{"compound": "tetragonal SnNi4La2P3", "space_group": "P-4m2", "method": "r²SCAN", "unscreened plasma energy of the conduction electrons [eV]": 3.64, "smallest principal Drude plasma energy ħω_p [eV]": 2.73, "lowest plasmon frequency [eV]": 15.81, "solar absorptance of an opaque sample [%]": 49, "luminous transmittance of a 10 nm thick film [%]": 31, "width of the hyperbolic region [eV]": 0.00}
{"compound": "tetragonal W5V2Ti", "space_group": "I4/mmm", "method": "r²SCAN", "unscreened plasma energy of the conduction electrons [eV]": 7.05, "negative of the ratio of the real to the imaginary part of the permittivity at 633 nm": 0.05, "solar absorptance of an opaque sample [%]": 35, "luminous transmittance of a 10 nm thick film [%]": 18, "width of the hyperbolic region [eV]": 0.00, "absorptive part ε2 of the interband dielectric function averaged from 800 to 2500 nm": 28}
{"compound": "rhombohedral Ga2CuPd4Y", "space_group": "R-3m", "method": "r²SCAN", "unscreened plasma energy of the conduction electrons [eV]": 5.50, "smallest principal Drude plasma energy ħω_p [eV]": 4.23, "lowest plasmon frequency [eV]": 12.33, "negative of the ratio of the real to the imaginary part of the permittivity at 633 nm": 0.69, "solar absorptance of an opaque sample [%]": 34, "luminous transmittance of a 10 nm thick film [%]": 38}
{"compound": "Mg8CuZn4", "space_group": "I4/m", "method": "r²SCAN", "unscreened plasma energy of the conduction electrons [eV]": 6.54, "smallest principal Drude plasma energy ħω_p [eV]": 6.47, "lowest plasmon frequency [eV]": 11.55, "negative of the ratio of the real to the imaginary part of the permittivity at 633 nm": 2.7, "solar absorptance of an opaque sample [%]": 12, "luminous transmittance of a 10 nm thick film [%]": 21}
{"compound": "monoclinic ZnAu3Ag4", "space_group": "C2/m", "method": "r²SCAN", "unscreened plasma energy of the conduction electrons [eV]": 7.97, "smallest principal Drude plasma energy ħω_p [eV]": 7.52, "negative of the ratio of the real to the imaginary part of the permittivity at 633 nm": 3.3, "solar absorptance of an opaque sample [%]": 16, "luminous transmittance of a 10 nm thick film [%]": 46, "width of the hyperbolic region [eV]": 0.00}
{"compound": "monoclinic Mo2Lu2C3", "space_group": "C2/m", "method": "r²SCAN", "unscreened plasma energy of the conduction electrons [eV]": 2.80, "smallest principal Drude plasma energy ħω_p [eV]": 2.13, "lowest plasmon frequency [eV]": 18.37, "solar absorptance of an opaque sample [%]": 50, "luminous transmittance of a 10 nm thick film [%]": 29, "width of the hyperbolic region [eV]": 0.00}
{"compound": "tetragonal SnGa2K2", "space_group": "I4/mmm", "method": "r²SCAN", "unscreened plasma energy of the conduction electrons [eV]": 1.81, "smallest principal Drude plasma energy ħω_p [eV]": 1.45, "lowest plasmon frequency [eV]": 10.17, "solar absorptance of an opaque sample [%]": 55, "luminous transmittance of a 10 nm thick film [%]": 25, "width of the hyperbolic region [eV]": 0.00}
{"compound": "monoclinic GaNiMg4", "space_group": "C2/c", "method": "r²SCAN", "unscreened plasma energy of the conduction electrons [eV]": 4.54, "smallest principal Drude plasma energy ħω_p [eV]": 4.12, "lowest plasmon frequency [eV]": 11.93, "negative of the ratio of the real to the imaginary part of the permittivity at 633 nm": 0.69, "solar absorptance of an opaque sample [%]": 26, "luminous transmittance of a 10 nm thick film [%]": 19}
{"compound": "tetragonal SnTlPt6", "space_group": "P4/mmm", "method": "r²SCAN", "unscreened plasma energy of the conduction electrons [eV]": 2.69, "lowest plasmon frequency [eV]": 22.33, "solar absorptance of an opaque sample [%]": 39, "luminous transmittance of a 10 nm thick film [%]": 11, "width of the hyperbolic region [eV]": 0.00, "absorptive part ε2 of the interband dielectric function averaged from 800 to 2500 nm": 31}
{"compound": "tetragonal Pt2Li3As", "space_group": "I4_1/amd", "method": "r²SCAN", "unscreened plasma energy of the conduction electrons [eV]": 3.94, "smallest principal Drude plasma energy ħω_p [eV]": 3.24, "lowest plasmon frequency [eV]": 12.86, "negative of the ratio of the real to the imaginary part of the permittivity at 633 nm": 0.04, "solar absorptance of an opaque sample [%]": 43, "luminous transmittance of a 10 nm thick film [%]": 23}
{"compound": "tetragonal Zr2N", "space_group": "P4_2/mnm", "method": "r²SCAN", "unscreened plasma energy of the conduction electrons [eV]": 3.98, "smallest principal Drude plasma energy ħω_p [eV]": 3.17, "lowest plasmon frequency [eV]": 14.61, "solar absorptance of an opaque sample [%]": 49, "luminous transmittance of a 10 nm thick film [%]": 32, "width of the hyperbolic region [eV]": 0.00}
{"compound": "cubic Pd2MnAs", "space_group": "Fm-3m", "method": "r²SCAN", "unscreened plasma energy of the conduction electrons [eV]": 5.11, "lowest plasmon frequency [eV]": 12.53, "solar absorptance of an opaque sample [%]": 46, "luminous transmittance of a 10 nm thick film [%]": 25, "absorptive part ε2 of the interband dielectric function averaged from 800 to 2500 nm": 20}
{"compound": "tetragonal ZnCaSr", "space_group": "P4/nmm", "method": "r²SCAN", "unscreened plasma energy of the conduction electrons [eV]": 3.98, "smallest principal Drude plasma energy ħω_p [eV]": 3.67, "lowest plasmon frequency [eV]": 9.56, "negative of the ratio of the real to the imaginary part of the permittivity at 633 nm": 1.5, "solar absorptance of an opaque sample [%]": 32, "luminous transmittance of a 10 nm thick film [%]": 56}
{"compound": "monoclinic ordered TaW2.5Mo2.5", "space_group": "C2/m", "method": "r²SCAN", "unscreened plasma energy of the conduction electrons [eV]": 6.49, "smallest principal Drude plasma energy ħω_p [eV]": 6.20, "lowest plasmon frequency [eV]": 15.34, "negative of the ratio of the real to the imaginary part of the permittivity at 633 nm": 0.01, "solar absorptance of an opaque sample [%]": 36, "luminous transmittance of a 10 nm thick film [%]": 17}
{"compound": "Ca2AgAl6", "space_group": "C2/m", "method": "r²SCAN", "unscreened plasma energy of the conduction electrons [eV]": 4.73, "smallest principal Drude plasma energy ħω_p [eV]": 4.33, "lowest plasmon frequency [eV]": 13.35, "negative of the ratio of the real to the imaginary part of the permittivity at 633 nm": 0.33, "solar absorptance of an opaque sample [%]": 33, "luminous transmittance of a 10 nm thick film [%]": 17}
{"compound": "tetragonal MoHf4Ge3", "space_group": "I4/mcm", "method": "r²SCAN", "unscreened plasma energy of the conduction electrons [eV]": 2.84, "smallest principal Drude plasma energy ħω_p [eV]": 2.52, "lowest plasmon frequency [eV]": 19.18, "solar absorptance of an opaque sample [%]": 47, "luminous transmittance of a 10 nm thick film [%]": 28, "width of the hyperbolic region [eV]": 0.00}
{"compound": "rhombohedral SnPd2Sc2", "space_group": "R-3m", "method": "r²SCAN", "unscreened plasma energy of the conduction electrons [eV]": 1.61, "smallest principal Drude plasma energy ħω_p [eV]": 1.01, "lowest plasmon frequency [eV]": 13.13, "solar absorptance of an opaque sample [%]": 48, "luminous transmittance of a 10 nm thick film [%]": 25, "width of the hyperbolic region [eV]": 0.00}
{"compound": "tetragonal AuAgCuMg", "space_group": "P4/nmm", "method": "r²SCAN", "unscreened plasma energy of the conduction electrons [eV]": 7.56, "negative of the ratio of the real to the imaginary part of the permittivity at 633 nm": 3.6, "solar absorptance of an opaque sample [%]": 18, "luminous transmittance of a 10 nm thick film [%]": 52, "width of the hyperbolic region [eV]": 0.00, "absorptive part ε2 of the interband dielectric function averaged from 800 to 2500 nm": 29}
{"compound": "tetragonal Cu2RhFe", "space_group": "I-4m2", "method": "r²SCAN", "unscreened plasma energy of the conduction electrons [eV]": 5.47, "smallest principal Drude plasma energy ħω_p [eV]": 5.03, "lowest plasmon frequency [eV]": 6.72, "negative of the ratio of the real to the imaginary part of the permittivity at 633 nm": 0.13, "solar absorptance of an opaque sample [%]": 37, "luminous transmittance of a 10 nm thick film [%]": 17}
{"compound": "Ca2Pd4GaGe3", "space_group": "P-4m2", "method": "r²SCAN", "unscreened plasma energy of the conduction electrons [eV]": 5.17, "smallest principal Drude plasma energy ħω_p [eV]": 4.14, "lowest plasmon frequency [eV]": 13.08, "negative of the ratio of the real to the imaginary part of the permittivity at 633 nm": 1.2, "solar absorptance of an opaque sample [%]": 30, "luminous transmittance of a 10 nm thick film [%]": 40}
{"compound": "CaRhSb2", "space_group": "R3m", "method": "r2SCAN+rVV10", "unscreened plasma energy of the conduction electrons [eV]": 3.52, "smallest principal Drude plasma energy ħω_p [eV]": 2.68, "lowest plasmon frequency [eV]": 15.67, "solar absorptance of an opaque sample [%]": 51, "luminous transmittance of a 10 nm thick film [%]": 31, "width of the hyperbolic region [eV]": 0.00}
{"compound": "orthorhombic Os3ScB4", "space_group": "Cmcm", "method": "r²SCAN", "unscreened plasma energy of the conduction electrons [eV]": 2.72, "smallest principal Drude plasma energy ħω_p [eV]": 0.71, "solar absorptance of an opaque sample [%]": 54, "luminous transmittance of a 10 nm thick film [%]": 21, "width of the hyperbolic region [eV]": 0.36, "absorptive part ε2 of the interband dielectric function averaged from 800 to 2500 nm": 6.2}
{"compound": "tetragonal RhNi2Ge", "space_group": "P4/mmm", "method": "r²SCAN", "unscreened plasma energy of the conduction electrons [eV]": 3.18, "smallest principal Drude plasma energy ħω_p [eV]": 2.75, "lowest plasmon frequency [eV]": 17.92, "negative of the ratio of the real to the imaginary part of the permittivity at 633 nm": 0.12, "solar absorptance of an opaque sample [%]": 36, "luminous transmittance of a 10 nm thick film [%]": 14}
{"compound": "monoclinic AuY6S5", "space_group": "C2/m", "method": "r²SCAN", "unscreened plasma energy of the conduction electrons [eV]": 2.55, "smallest principal Drude plasma energy ħω_p [eV]": 2.16, "lowest plasmon frequency [eV]": 12.57, "negative of the ratio of the real to the imaginary part of the permittivity at 633 nm": 0.67, "solar absorptance of an opaque sample [%]": 44, "luminous transmittance of a 10 nm thick film [%]": 46}